Formula, Case, Functional, Remark, Core-level Al 2p3/2 binding-energy shift (relative to the substrate's own line) [eV], Initial-state part of the Al 2p3/2 shift (relative to the substrate's own line) [eV], Final-state (screening) part of the Al 2p3/2 shift (relative to the substrate's own line) [eV]
bare α-Al2O3(0001), "surface Al atom (bonded to 3 O, and to N of the adsorbate; 0.3 Å above the adsorbate-free surface's top heavy atom) beside intact adsorbed SiH2(NMe2)2, coverage 0.73 per nm²", r2SCAN ΔSCF on r2SCAN+rVV10 geometries, "its lab check passed, but had no case like this; partly dissociated, with a bond stretched by over 18%; a bond of the surface opens", -0.86, -1.10, 0.24